| crystal | system | theory | remark | result |
|---|---|---|---|---|
| reaction Hf(CH3O)(MeCp)2(NH2)* → Hf(CH3O)(MeCp)2* + NH2* on Hf/N-terminated HfN(100) | - | harmonic transition-state theory on RPBE//rev-vdW-DF2 | - | log10 of the forward rate constant in s⁻¹ (200 °C) 4.5; log10 of the forward rate constant in s⁻¹ (300 °C) 5.9; log10 of the forward rate constant in s⁻¹ (400 °C) 6.9; log10 of the backward rate constant in s⁻¹ (300 °C, per site at unit coverages) 10.9 |
| RhH(PF$_3$)$_4$* → Rh(PF$_3$)$_4$* + H* on Rh(111) already carrying 5.7 × 10¹⁴ CO/cm² | surface cell area 1.57 nm² | harmonic transition-state theory on RPBE//rev-vdW-DF2 | may be too fast, as any rise to the separated fragments isn't counted; the reactant is unbound in this method, so this means little | log10 of the forward rate constant in s⁻¹ (200 °C) 10.1; log10 of the forward rate constant in s⁻¹ (300 °C) 10.6; log10 of the forward rate constant in s⁻¹ (400 °C) 10.9 |
| the reaction iPr-amd* → CH3CH(CH3)NCCH3* + CH3CH(CH3)N* on Al-terminated Ni2Al3(10-11) | iPr-amd: N,N'-diisopropylacetamidinate | harmonic transition-state theory on rev-vdW-DF2 | this method missed its lab check on barriers | log10 of the forward rate constant in s⁻¹ (200 °C) 7.3; log10 of the forward rate constant in s⁻¹ (300 °C) 8.2; log10 of the forward rate constant in s⁻¹ (400 °C) 8.8; log10 of the backward rate constant in s⁻¹ (300 °C, per site at unit coverages) 0.3 |
| the reaction Ru(Me-amd)2(CO)2* → Ru(Me-amd)2(CO)* + CO* on Ru(0001) | Me-amd: N,N'-dimethylacetamidinate | harmonic transition-state theory on optB88-vdW//rev-vdW-DF2 | the same calculation in rev-vdW-DF2 missed its lab check on barriers; the barrier may be far too high, as the path may not begin at the reactant's lowest pose | log10 of the forward rate constant in s⁻¹ (200 °C) 10.2; log10 of the forward rate constant in s⁻¹ (300 °C) 10.6; log10 of the forward rate constant in s⁻¹ (400 °C) 10.9; log10 of the backward rate constant in s⁻¹ (300 °C, per site at unit coverages) 8.0 |
| reaction CH$_3$OH* → CH$_3$* + OH* on Mo(110) precovered with 1.7 PhEt per nm² | 1.75 nm² cell, PhEt: ethylbenzene | harmonic transition-state theory on rev-vdW-DF2 | this method missed its lab check on clean surfaces' barriers; the search may have missed a lower arrangement of the layer | log10 of the forward rate constant in s⁻¹ (200 °C) 3.7; log10 of the forward rate constant in s⁻¹ (300 °C) 5.5; log10 of the forward rate constant in s⁻¹ (400 °C) 6.7; log10 of the backward rate constant in s⁻¹ (300 °C, per site at unit coverages) -11.8; log10 of the reaction probability per collision from the gas (300 °C, if the layer doesn't block it) -5.5 |
| surface reaction cyclo[C(CH$_3$)(SiH)CHCHCHCH](ads) → cyclo[C(CH$_3$)(Si)CHCHCHCH](ads) + H(ads) on ScSi(010) with Sc/Si termination (cell with c < a < b) | - | harmonic transition-state theory on RPBE//rev-vdW-DF2 | - | log10 of the forward rate constant in s⁻¹ (200 °C) 9.2; log10 of the forward rate constant in s⁻¹ (300 °C) 10.0; log10 of the forward rate constant in s⁻¹ (400 °C) 10.5; log10 of the backward rate constant in s⁻¹ (300 °C, per site at unit coverages) 7.7 |
| reaction Zr(CH3CH(CH2)CH3)Br3* + H* → ZrBr3* + CH3CH(CH3)CH3* on Al-terminated D023-ZrAl3(110) | - | harmonic transition-state theory on RPBE//rev-vdW-DF2 | - | log10 of the forward rate constant in s⁻¹ (200 °C, per site at unit coverages) 7.3; log10 of the forward rate constant in s⁻¹ (300 °C, per site at unit coverages) 8.4; log10 of the forward rate constant in s⁻¹ (400 °C, per site at unit coverages) 9.1; log10 of the backward rate constant in s⁻¹ (300 °C, per site at unit coverages) 3.7 |
| the reaction Si3H8* → SiH3SiHSiH3* + H* on Ni/Si-terminated NiSi(111) precovered with 6.9 Cl per nm² | 1.16 nm² cell | harmonic transition-state theory on rev-vdW-DF2 | this method missed its lab check on clean surfaces' barriers; an adsorbed state may be short-lived; no saddle was found on the path | log10 of the forward rate constant in s⁻¹ (200 °C) 3.3; log10 of the forward rate constant in s⁻¹ (300 °C) 4.9; log10 of the forward rate constant in s⁻¹ (400 °C) 6.0 |
| AlH$_3$Cl(ads) → AlH$_2$Cl(ads) + H(ads) on Al-terminated NiAl(100) | - | harmonic transition-state theory on rev-vdW-DF2 | this method missed its lab check on barriers | log10 of the forward rate constant in s⁻¹ (200 °C) 9.9; log10 of the forward rate constant in s⁻¹ (300 °C) 10.5; log10 of the forward rate constant in s⁻¹ (400 °C) 10.8; log10 of the backward rate constant in s⁻¹ (300 °C, per site at unit coverages) 9.8 |
| step Si$_3$H$_8$* + I* -> SiH$_3$SiH$_2$SiH$_2$* + HI* on Si-terminated tetragonal MoSi$_2$(112) at 5.6 I per nm² precoverage | surface cell area 1.24 nm² | harmonic transition-state theory on optB88-vdW//rev-vdW-DF2 | the same calculation in rev-vdW-DF2 missed its lab check on clean surfaces' barriers; the surface itself rearranges; the layer rearranges into a higher form than its reference, and a lower one may exist; the barrier may be far too high, as the path may not begin at the reactant's lowest pose; the search may have missed a lower arrangement of the layer | log10 of the forward rate constant in s⁻¹ (200 °C, per site at unit coverages) -2.4; log10 of the forward rate constant in s⁻¹ (300 °C, per site at unit coverages) 0.2; log10 of the forward rate constant in s⁻¹ (400 °C, per site at unit coverages) 2.1; log10 of the backward rate constant in s⁻¹ (300 °C, per site at unit coverages) 4.5 |
| the reaction CH3NCH* → CH3N* + CH* on Co/Si-terminated CoSi2(110) | - | harmonic transition-state theory on r2SCAN+rVV10//rev-vdW-DF2 | the same calculation in rev-vdW-DF2 missed its lab check on barriers | log10 of the forward rate constant in s⁻¹ (200 °C) 2.2; log10 of the forward rate constant in s⁻¹ (300 °C) 4.0; log10 of the forward rate constant in s⁻¹ (400 °C) 5.2; log10 of the backward rate constant in s⁻¹ (300 °C, per site at unit coverages) -2.8 |
| the reaction SiH2Cl2* → SiH2Cl* + Cl* on Si-terminated Mo3Si(110) precovered with 8.9 Cl per nm² | 1.35 nm² cell | harmonic transition-state theory on RPBE//rev-vdW-DF2 | it may split as it lands; the layer rearranges into a higher form than its reference, and a lower one may exist; DFT didn't follow the whole path; the reactant is unbound in this method, so this means little | log10 of the forward rate constant in s⁻¹ (200 °C) -34.6; log10 of the forward rate constant in s⁻¹ (300 °C) -26.7; log10 of the forward rate constant in s⁻¹ (400 °C) -21.0 |